crystal	space group	system	theory	remark	result
hexagonal GeO₂	-	sulfur on the oxygen site (SO), charge +1, spin 1/2, about C1 symmetry, nucleus: Ge with 3 O at 1.72 Å and 1 S at 2.26 Å, 2.26 Å from the atom with the most spin, mean of 2 alike	r2SCAN on HSE06 geometries	a lower, rearranged state exists	quadrupole coupling eQVzz/h of ⁷³Ge -44.6 MHz; net spin on the atom (in its Voronoi cell) -0.005 electrons
the reaction AlCl* → Al* + Cl* on Al/Rh-terminated RhAl(110) precovered with 5.9 Cl per nm²	-	1.01 nm² cell	harmonic transition-state theory on rev-vdW-DF2	this method missed its lab check on clean surfaces' barriers; any barrier to entering the layer is left out; only an estimate, as no saddle converged	log10 of the reaction probability per collision from the gas (300 °C, if the layer doesn't block it) 0.0
an extra Co atom in amorphous ZnSnO3	-	charge +2, Fermi level at mid-gap, mean over cells' lowest sites	DFT (r2SCAN)	not checked against measurements; a learned potential made the glass; charge or spin leaves the guest in some cells	solution energy (against bulk Co) -1.68 eV; solution energy (against a free Co atom) -6.30 eV
bare silicon (111) surface, 2×2 adatom–rest-atom reconstruction	-	etch step CCl4(g) → CCl3 (on 1 Si) + Cl (on 1 Si) (CCl4 breaking its C-Cl bond), periodic surface cell, 1.54 nm² in area	r2SCAN+rVV10	-	Cl-C distance at the transition state (a bond that the reaction breaks) 2.08 Å; lower bound on the transition state's imaginary frequency 100 cm-1
CH2NH adsorbed on Al/Ru-terminated RuAl(110)	-	-	rev-vdW-DF2	-	shortest bond from adsorbate C to surface Ru 2.17 Å; shortest bond from adsorbate H to surface Ru 1.81 Å; shortest bond from adsorbate N to surface Al 1.95 Å; shortest bond from adsorbate N to surface Ru 2.19 Å; longest C-H bond length within the adsorbate 1.21 Å; C-N bond length within the adsorbate 1.40 Å
bare monoclinic HfO2(001)	-	surface Hf atom (bonded to 5 O and H; 0.8 Å below the adsorbate-free surface's top heavy atom; one of 2 alike) beside reacted trisilylamine (split into H8NSi3 (on Hf and O) and H (on Hf)), coverage 0.95 per nm²	r2SCAN ΔSCF on r2SCAN+rVV10 geometries	its lab check passed, but had no case like this; the surface is metastable, as it has a lower form; other products may be lower; less sure for a transition metal in a compound	core-level Hf 4f7/2 binding-energy shift (relative to the substrate's own line) 0.01 eV; initial-state part of the Hf 4f7/2 shift (relative to the substrate's own line) -0.03 eV; final-state (screening) part of the Hf 4f7/2 shift (relative to the substrate's own line) 0.04 eV
decomposition of surface-bound CH₃CH₂I to surface-bound CH₂CH₂I and H on Ru(0001) with 2.9 coadsorbed PF₃ per nm²	-	slab area 1.02 × 10⁻¹⁴ cm² per cell	harmonic transition-state theory on r2SCAN+rVV10//rev-vdW-DF2	the same calculation in rev-vdW-DF2 missed its lab check on clean surfaces' barriers	log10 of the forward rate constant in s⁻¹ (200 °C) 4.4; log10 of the forward rate constant in s⁻¹ (300 °C) 5.7; log10 of the forward rate constant in s⁻¹ (400 °C) 6.7
a-InGaZnO₄	-	reaction Zn-O + NH3 → Zn-NH2 + H-O of one molecule with one Zn-O bond, at one 1.97 Å bond picked for a low transition state, with the attacked Zn bonded to 5 O, and the leaving O to 2 Zn, 1 Ga and 1 In at angles of 91°, 104° and 148° to the bond	r2SCAN+rVV10	barely checked against measurements; a learned potential made the glass; other bonds change too; probably about 0.2 eV too low, to judge by coupled cluster on molecules; the search is unsure in glasses with a metal; the attacked bond doesn't fully break; includes a lasting rearrangement of the glass; a higher saddle may lie on the way	transition-state energy (relative to the free gas and the empty glass) -0.07 eV
initially bare Nb(110), after adsorbing 9.8 Br per nm²	-	0.92 nm² cell	rev-vdW-DF2//r2SCAN+rVV10	r2SCAN+rVV10 missed its lab check on level shifts	work function 4.12 eV; change in work function from the unmodified surface -0.60 eV
NbB₂	#191	gallium on the boron site (GaB)	DFT (r2SCAN)	-	Bader charge of Ga -0.34 e; magnetic moment of Ga 0 μB; relaxation volume 10.8 Å³; shortest Ga-B distance 1.98 Å; shortest Ga-Nb distance 2.56 Å
HfSiO₄	#141	silicon antisite on the hafnium site (SiHf), overall spin moment 0 μB when the defect charge is 0, 1 μB when it is -1	HSE06 + one-dimensional multiphonon theory	from an extrapolated curve; such values missed their lab check badly, and real capture can be far faster	direct multiphonon capture cross-section at 300 K (electron capture at charge 0) 4.2e-15 cm²; direct multiphonon capture cross-section at 150 K (electron capture at charge 0) 6.2e-15 cm²; direct multiphonon capture cross-section at 450 K (electron capture at charge 0) 3.2e-15 cm²; direct multiphonon capture coefficient at 300 K (electron capture at charge 0) 2e-08 cm³/s; activation energy of the capture cross-section near 300 K (electron capture at charge 0) -0.02 eV
clean (110) surface of molybdenum	-	surface Mo atom (bonded to 10 Mo, and to C of the adsorbate; level with the adsorbate-free surface's top heavy atom; one of 3 alike) beside reacted ZnMe2 (split into CH3Zn (on Mo) and CH3 (on Mo)), surface concentration Γ = 0.89 nm⁻²	r2SCAN ΔSCF on r2SCAN+rVV10 geometries	its lab check passed, but had no case like this; other products may be lower	core-level Mo 3d5/2 binding energy (from the Fermi level, calibrated to one measured line) 227.76 eV; core-level Mo 3d5/2 binding-energy shift (relative to the substrate's own line) -0.13 eV; initial-state part of the Mo 3d5/2 shift (relative to the substrate's own line) 0.01 eV; final-state (screening) part of the Mo 3d5/2 shift (relative to the substrate's own line) -0.14 eV
beta-Si₃N₄	#176	lead on the silicon site (PbSi), q = -1, S = 1/2, approximate Cs symmetry	PBEsol on HSE06 geometries	this charge is never the stable one	net spin on all the N atoms 0.64 electrons; net spin on all the Pb atoms 0.27 electrons; net spin on all the Si atoms 0.09 electrons
reaction Hf(CH3)2Cp2(g) + 2 SiH2Cl2(g) → HfSi(s) + 2 CpH(g) + SiHCl3(g) + 1/2 C2H4(g) + CH4(g) + HCl(g)	-	-	optB88-vdW//rev-vdW-DF2	this method missed its lab check, putting depositions too far uphill	electronic reaction energy 1.49 eV; reaction free energy with each gas at 1 bar (200 °C) -0.04 eV; reaction free energy with each gas at 1 bar (300 °C) -0.37 eV; reaction free energy with each gas at 1 bar (400 °C) -0.68 eV
reaction Co(EtCp)2* → Co(cyclo[C(CHCH3)CHCHCHCH])(EtCp)* + H* on Si-terminated CoSi2(111) precovered with 5.4 Cl per nm²	-	slab area 1.49 × 10⁻¹⁴ cm² per cell	rev-vdW-DF2	-	C-H distance in the transition state (breaking bond) 1.92 Å; magnitude of the transition state's imaginary frequency (rigid slab) 160 cm-1; net Bader charge on the adsorbate in the transition state 0.30 e; zero-point correction to the forward barrier -0.23 eV
Ti2AlN	P63/mmc	Fe on N's site	optB86b-vdW on r2SCAN geometries	not checked against measurements	solution energy (against bulk Fe and N2) 7.33 eV
O vacancy with added N near the interface of amorphous Al₂O₃ on β-Ga₂O₃(2̄01)	-	1.1 Å deep in a-Al₂O₃, measured from interface 1	DFT (r2SCAN)	one site in one model; a lower structure may be missing; a lower electronic state wasn't relaxed; not checked against measurements	binding energy (positive if bound) relative to a free N atom (Fermi level at the VBM of β-Ga2O3) 3.29 eV
low-cristobalite SiO₂(101) (single-silanol coverage: 4.9 nm⁻²)	-	band of the antisymmetric W-F stretch of F bonded to W (mixed with the motion of the slab's own bonds; the higher in wavenumber of 2 such; 2 modes per cell) at the reacting site after the step O-SiMe3* + WF6 → O-WF5* + SiMe3F (earlier: SiMe3(NMe2) binds at O-H and loses NMe2 as HNMe2), computational cell 1.6 nm² in area	rev-vdW-DF2	such values missed their lab check in r2SCAN+rVV10; the product may have lower forms; less sure, as it couples to atoms that were held	harmonic wavenumber (intensity-weighted mean) 658 cm-1
RhSi	#62	freestanding 0.46 nm (010) film, 3-layer slab at 300 K, current in the [001] direction	PBEsol on rescaled r2SCAN geometries	not checked against measurements; functionals differ widely on its moments	ballistic conductance per width 3.77 G₀/nm; ballistic conductance per cross-sectional area 0.632 ×10¹⁵ S/m²; ratio to the bulk's ballistic conductance per area 2.63; ratio to the bulk's conductivity (at the same constant relaxation time) 2.53
an O vacancy with added H near the interface of amorphous ZrO2 on amorphous SiO2	-	0.3 Å into the amorphous ZrO2 from interface 1	DFT (r2SCAN)	one site in one model; a lower structure may be missing; the passivant doesn't stay bonded at the defect; includes a wider rearrangement of the stack; not checked against measurements	binding energy (positive if bound) relative to a free H atom (charge +2 before and after) 0.89 eV; binding energy (positive if bound) relative to a free H atom (Fermi level at the VBM of amorphous ZrO2) 4.67 eV
amorphous indium-gallium oxide (2:1 In:Ga)	-	O atom (bonded to 3 In and 1 Ga; 3.12 Å from the defect) at an O vacancy (charge 0; the missing O was bonded to 2 In and 1 Ga; nearest metals Ga at 1.6 Å, In at 2.0 Å, In at 2.6 Å, In at 3.1 Å and In at 3.4 Å)	HSE06 on r2SCAN geometries	such values missed their lab check; a learned potential made the glass	quadrupole coupling C_Q of ¹⁷O 3.01 MHz
surface reaction Al(CH₃CH(CH₂)CH₃)2(ads) + TiI₄(ads) → Al(CH₃CH(CH₂)CH₃)2I(ads) + TiI₃(ads) on Al-terminated Al₃Ti(110)	-	-	r2SCAN+rVV10//rev-vdW-DF2	the same calculation in rev-vdW-DF2 missed its lab check; may include the slab's own magnetism	activation barrier from the separately adsorbed reactants 0.67 eV
the aqueous oxidation of the Si-C bond of SiF3-CH2SiH3 (a cluster model of SiC or SiCO) by H2O2 with F⁻	-	3 further explicit waters, etchant at 1 mol/L, its parts already together, multistep oxidation	r2SCAN-D4/SMD//B3LYP-D4	this method missed its lab check; no saddle was found, so a constrained structure stands in for it; in ωB97M-V/SMD it lies below a neighboring minimum, so is no barrier from that side	Gibbs energy of the first transition state relative to the separated reactants (Si-F forms, 25 °C) 20.6 kJ/mol
splitting of the Si–Si linkage of SiH₃-SiH₃ (a cluster representing silicon) by HF dissolved in water	-	explicit solvation by 4 further H2O, 1 mol dm⁻³ etchant, by an associative mechanism	DLPNO-CCSD(T)/CBS//B3LYP-D4 plus ωB97M-V/SMD solvation	this method missed its lab check; the change with temperature is unreliable; a structure keeps a stray imaginary mode	log10 of the Eyring rate per bond in s⁻¹ (80 °C, 1 mol/L of etchant) -4.4